Calculated properties

1. neutral Cl-loss channel leading to rearranged BCl(OSiH$_3$)⁻ in gas-phase DEA to BCl$_2$(OSiH$_3$): r2SCAN-D4//ωB97X-D3(BJ) (remark: not checked against measurements) reaction threshold energy from thermochemistry at 0 K 2.52 eV
2. fcc Ag Σ9 (221)[1-10] symmetrical tilt grain boundary with Ni impurity, most stable interstitial site, one solute atom per 0.76 nm²: r2SCAN (remark: this method missed its lab check) solute binding energy relative to a substitutional site in bulk Ag, negative if bound 0.13 eV
3. diamond cubic Si, $\mathrm{Pt_{Si}}$-$\mathrm{B_{Si}}$ associate, charge -1, Cs symmetry, atom: the defect's B, with 3 Si and 1 Pt as neighbours: r2SCAN highest local vibrational mode (LVM) frequency with only this atom allowed to move 639 cm-1, middle principal Einstein frequency of the atom with the rest of the lattice held fixed 497 cm-1, Einstein wavenumber along the softest principal axis (all other atoms fixed) 463 cm-1
4. zinc-blende GaAs (F-43m), interstitial H, charge +1: r2SCAN minimum hydrogen–arsenic separation r$_{min}$ 1.54 Å, minimum hydrogen–gallium separation r$_{min}$ 1.85 Å, H–Ga distance (2nd to 4th nearest Ga atoms) 3.16 Å, H–As distance (2nd to 4th nearest As atoms) 3.23 Å
5. an isolated pair of neutral Mg and Cr atoms, lowest electronic state found, relative to the separate atoms: scalar-relativistic LDA (remark: not checked against measurements) interatomic potential energy U(r) at r = 0.45 Å 825.1 eV, interatomic potential energy U(r) at r = 0.5 Å 602.4 eV, interatomic potential energy U(r) at r = 0.6 Å 347.7 eV, interatomic potential energy U(r) at r = 0.7 Å 219.4 eV, interatomic potential energy U(r) at r = 0.8 Å 145.0 eV, interatomic potential energy U(r) at r = 0.9 Å 95.33 eV
6. SiCl2OC(CH3)(CHC(CH3)(O)) adsorbed on Ni/Si-terminated NiSi(111): rev-vdW-DF2 (remark: the surface itself rearranges) closest C(ads)–Si(surf) contact 1.95 Å, closest O(ads)–Si(surf) contact 1.75 Å, closest O(ads)–Ni(surf) contact 2.07 Å, closest Si(ads)–Ni(surf) contact 2.23 Å, d$_{max}$(C-C) within the adsorbate 1.57 Å, length of the longest C-O bond within the adsorbed species 1.51 Å
7. alpha-Hf: optB88-vdW change in equilibrium volume relative to rev-vdW-DF2 0.7 %
8. Ca$_7$Ni$_4$Sn$_{13}$ (P4/m), r2SCAN structure: PBEsol + Boltzmann transport with a constant mean free path (remark: the same calculation in r2SCAN missed its lab check; so anisotropic that a polycrystal's value can lie far from the mean) ordinary Hall coefficient R$_0$ at 295 K in a weak field parallel to a (negative for electron-like carriers) 2.13 ×10⁻¹⁰ m³/C, ordinary weak-field Hall coefficient at 295 K with the field along the c axis (negative for electron-like carriers) 16.0 ×10⁻¹⁰ m³/C, low-field ordinary Hall constant at 295 K, averaged over field directions (positive if hole-like) 6.74 ×10⁻¹⁰ m³/C
9. added aluminum atom in borosilicate glass with B:Si = 4:15, charge +1, mean over cells' lowest sites: r2SCAN (remark: the glass is a bond-switching model) Bader charge of Al 2.60 e, total spin moment M$_{tot}$ 0 Bohr magnetons
10. gas-phase silylation reaction AlH(CH$_3$)$_2$ + SiH$_2$Cl$_2$ → AlH(SiHCl$_2$)(CH$_3$) + CH$_4$: r2SCAN-D4//ωB97X-D3(BJ) (remark: not checked against measurements) Δ$_r$H(298 K) -6.4 kJ mol⁻¹
11. tetragonal BaTiO$_3$ (P4mm), $\mathrm{Cr_{i}}$: DD-RSH-CAM (remark: the perfect host is probably unstable at 0 K; a lower state may be missing; this method missed its lab check on levels) emission bandwidth at 300 K for electron capture by a center of charge +3 0.77 eV
12. fluorine substituting for oxygen in amorphous indium gallium zinc oxide (In:Ga:Zn = 5:1:6), mean over sites: HSE06 (relaxed in HSE06) (remark: a learned potential made the glass; not checked against measurements) V_O filling energy per ½F$_2$ (charge 0 vacant, +1 occupied, ε$_F$ at the CBM, negative if energy is released) -4.23 eV
13. Si$_{0.5}$Ge$_{0.5}$(100) (2×1) reconstruction with one H on each atom of the dimers, etch step (*Si)2(*SiH)GeH + H2O(g) → (*Si)(*SiH)GeH(OH) + *SiH (H2O breaking the Ge-Si back bond), at a site where one Ge atom starts bonded to H at 1.54, Si at 2.40, Si at 2.41, Si at 2.44 Å, 1.22 nm² cell: transition-state theory on ωB97M-V//r2SCAN+rVV10 with a CCSD(T) cluster correction (remark: r2SCAN+rVV10 missed its lab check on barriers; one random arrangement of the alloy) log10 of the rate of passing over the activation barrier in s⁻¹ per available site, gas reactant at 1 Torr, 25 °C -28.8, log10 of the rate of passing over the activation barrier in s⁻¹ per available site, gas reactant at 1 Torr, 250 °C -15.4, log10 of the rate of passing over the activation barrier in s⁻¹ per available site, gas reactant at 1 Torr, 600 °C -8.2, log10(k/s⁻¹) from the adsorbed state at 25 °C -22.8, log10(k/s⁻¹) from the adsorbed state at 250 °C -8.2
14. 25° (-2 2 0 5)/(-1 1 0 1) asymmetric GB in hcp Ru: r2SCAN + Landauer transport (remark: this method missed its lab check) specific resistance (resistance × area) 0.639 fΩ m², mean electron reflectivity seen from the (-2 2 0 5) grain 53.4 %, mean electron reflectivity seen from the (-1 1 0 1) grain 50.2 %, Landauer conductance per unit cross-sectional area 0.8112 ×10¹⁵ S/m²
15. an isolated pair of neutral Mg and V atoms, lowest electronic state found, relative to the separate atoms: scalar-relativistic MP2 (remark: not checked against measurements; less sure, as one determinant describes the pair poorly) interatomic potential energy U(r) at r = 0.8 Å 148.4 eV, interatomic potential energy U(r) at r = 1.3 Å 18.96 eV, interatomic potential energy U(r) at r = 1.4 Å 13.01 eV
16. monoclinic HfO$_2$, $\mathrm{Se_{O}}$, on the O site with 3 Hf neighbours at a mean 2.08 Å, net spin 0 μB at charge +6 and 1 μB at charge +5, in a metastable form at charge +5: HISS (remark: it has rearranged away from the named sites; one charge is never the lowest (negative U); an unsure charge correction; such values missed their lab check) emission bandwidth at 0 K for electron capture by a center of charge +6 0.50 eV
17. hexagonal GaN, interstitial iron diffusion, path: the lowest for long-range travel within one plane, charge +2: r2SCAN (remark: the supercell may bias an open shell's anisotropy; not checked against measurements) biaxial strain sensitivity of the activation energy for migration, (001) plane, tension positive -6 meV/%, min. dE_m/dε over orientations (uniaxial stress ∥ [100], tensile ε > 0) -13 meV/%, highest change in migration barrier per unit tensile strain over all orientations, uniaxial stress along [100] 12 meV/%
18. an O vacancy with added N near the interface of amorphous HfO2 on amorphous InGaZn4O7, 0.9 Å into the amorphous InGaZn4O7 from interface 2: HSE06 (remark: one site in one model) total spin magnetisation in charge state +3 0.00 Bohr magnetons, distance from the N atom to its nearest bonded neighbor, O, in the +3 charge state 1.412 Å, Q(N) from IAO analysis, charge state +3 -0.25 e
19. clean TiN(100), reaction SiH4 → SiH3* + H* (dissociative adsorption), 1.16 nm² cell: transition-state theory on r2SCAN+rVV10 (remark: this method missed its lab check on barriers; its electronic state is in doubt) log10 of the gas-surface reaction rate in s⁻¹ per free site at a reactant gas pressure of 1 Torr and 100 °C 1.0, log10 of the gas-surface reaction rate in s⁻¹ per free site at a reactant gas pressure of 1 Torr and 200 °C 1.4, log10 of the gas-surface reaction rate in s⁻¹ per free site at a reactant gas pressure of 1 Torr and 300 °C 1.7, log10 of the gas-surface reaction rate in s⁻¹ per free site at a reactant gas pressure of 1 Torr and 400 °C 1.9, log10(k/s⁻¹) from the adsorbed state at 100 °C 5.7, log10(k/s⁻¹) from the adsorbed state at 200 °C 7.3
20. an isolated pair of neutral Co and Se atoms, lowest electronic state found, relative to the separate atoms: scalar-relativistic PBE0 (remark: not checked against measurements) interatomic potential energy U(r) at r = 1.2 Å 36.61 eV, interatomic potential energy U(r) at r = 1.3 Å 22.07 eV, interatomic potential energy U(r) at r = 1.4 Å 12.37 eV, interatomic potential energy U(r) at r = 1.5 Å 6.170 eV, interatomic potential energy U(r) at r = 1.6 Å 2.224 eV, interatomic potential energy U(r) at r = 1.8 Å -1.703 eV
21. gaseous NbH2⁻, quintet, anion of: niobium dihydride: ωB97X-D3(BJ) zero-point vibrational energy 0.203 eV
22. Ge (Fd-3m) with Si on 0.463% of the Ge sites (2.0×10²⁰ cm⁻³), periodic array of neutral dopants, at the undoped r2SCAN lattice: r2SCAN (remark: not checked against measurements) computed E$_g$(strained) − E$_g$(unstrained) for the dopant-induced lattice strain alone 0.002 eV
23. OSG network (SiCOH) of composition Si$_{30}$C$_{10}$O$_{55}$H$_{30}$ with a third as many CH3 groups as silicon atoms, reaction Si-CH3 + NH3 → Si-NH2 + CH4 of one molecule with one Si-CH3 bond, at one 1.83 Å bond picked for a low product, with the attacked Si bonded to 3 O and 1 C, and the leaving C to 3 H and 1 Si at angles of 109°, 112° and 113° to the bond, in the product: r2SCAN+rVV10 (remark: the glass is a bond-switching model) distance between the attacked Si and the N of the molecule 1.69 Å
24. zinc-blende InP (F-43m), C on In's site, charge +1, no free-carrier scattering: PBEsol (partly with r2SCAN force constants) + T-matrix and Boltzmann transport (remark: the same calculation in r2SCAN missed its lab check on dopants that give free carriers; the defect's scattering is probably a little low) defect concentration for a 10% reduction in lattice thermal conductivity at 300 K 4e+18 per cm³, defect concentration for a 50% reduction in lattice thermal conductivity at 300 K 6e+19 per cm³
25. CoSi$_2$ (Fm-3m), $\mathrm{Rh_{Co}}$: PBEsol (remark: not checked against measurements) formation energy relative to the most stable Rh site in the extreme Co-rich limit, where a native defect has zero formation energy 0.00 eV, formation energy relative to the most stable Rh site in the extreme Si-rich limit, where a native defect has zero formation energy 0.00 eV, formation energy above that of the most favorable Rh site, for chemical potentials at the middle of their allowed range 0.00 eV
26. the aqueous cleavage of the Si-O bond of Si(OH)3-OSi(OSiH3)3 (a cluster model of SiO2) by F⁻, 3 further explicit waters, etchant at 1 mol/L, associative path: ωB97M-V/SMD//B3LYP-D4 (remark: this method missed its lab check) ΔG(separated reactants → reactant complex) at 25 °C 11.6 kJ mol⁻¹, G(TS1) − G(separated reactants) for Si–F formation at 25 °C 24.5 kJ mol⁻¹, Gibbs free energy of the intermediate (adduct) relative to the separated reactants at 25 °C 12.1 kJ mol⁻¹, ΔG‡(TS2) with respect to the separated reactants for Si–O bond scission at 25 °C 44.5 kJ mol⁻¹, Gibbs free energy of the product complex relative to the separated reactants at 25 °C 35.1 kJ mol⁻¹
27. Rh_4 cluster on α-cristobalite SiO$_2$(101) (2.4 OSiMe3/nm², 2.4 OH/nm²), lowest form found, unreacted with the surface: HSE06+D3(BJ)//r2SCAN+rVV10 (remark: the same calculation in r2SCAN+rVV10 missed its lab check; may include a change of the surface itself; an atom lies within the surface; rests on an intact structure that is metastable against reacting with the surface) cohesive energy per atom of the adsorbed cluster, including its bonding to the surface, vs. free atoms (positive = bound) 2.38 eV, binding energy relative to separate adsorbed clusters of 2 and 2 atoms (positive if bound) 2.40 eV
28. zinc-blende-type Ga$_{0.75}$Sc$_{0.25}$N alloyed with Gd at a cation fraction of 2.08%, stress-free, one quasi-random Ga35Sc12GdN48 cell: r2SCAN (remark: not checked against measurements) total energy relative to the wurtzite structure 58.1 meV per formula unit
29. ZrO$_2$ (Pca2₁), (001) film at +2% biaxial strain, single domain, axis 1 the long one and 3 along the polarization as counted from fluorite: LDA (remark: not checked against measurements) substrate-clamped piezoelectric constant d$_{33}$,f in the out-of-plane direction -6.95 pm/V
30. monoclinic (P21/c) HfO2 with Ti on 6.25% of the cation sites, clamped to the polar phase's (111) plane at -3% biaxial strain, in its own lowest orientation, one quasi-random Hf30Ti2O64 cell: r2SCAN (remark: not checked against measurements; the monoclinic phase is strongly distorted) average clamped static dielectric constant 20.7, static out-of-plane κ at fixed strain, long axis ≈55° and twofold axis ≈55° from the film normal, normal within its acute angle 19.5, mean optical dielectric constant 4.65, lowest eigenvalue of the clamped static dielectric tensor 14.9, intermediate principal static dielectric constant at constant strain 20.1, maximum principal value of the clamped static dielectric tensor (constant strain) 27.1
31. reaction Ir(CH2CHCH2)3(g) + 9 (CH3)2NNH2(g) → Ir(s) + 9 CH3NCH2(g) + 9 HCN(g) + 33/2 H2(g): ωB97M-V with measured sublimation enthalpies (remark: this method missed its lab check) ΔH(298 K) of reaction 11.36 eV
32. polar orthorhombic (Pca21) ZrO2 with La on 12.5% of the cation sites and compensating vacancies on 3.12% of the O sites, stress-free, one quasi-random Zr28La4O62 cell: r2SCAN (remark: not checked against measurements; the polar phase is strongly distorted) mean optical dielectric constant 4.91